First-principles data

formula; system; theory; remark; reaction energy (from the separated reactants to the adsorbed products) [eV]; reaction energy (from the separated reactants to the separated products) [eV]; desorption energy of the gaseous product [eV]
amorphous HfO2 with 6.7 OH per nm²; "reaction C2H5S* + H2O → EtSH + OH* at a full inhibitor layer of ethanethiol (bound by EtSH + OH* → C2H5S* + H2O; 3.3 per nm²), 1.19 nm² cell"; r²SCAN+rVV10; "this method missed its lab check on layers' densities and losses; one patch of a glass that a learned potential made; the reference surface relaxed to a lower form"; -0.65; 0.05; 0.70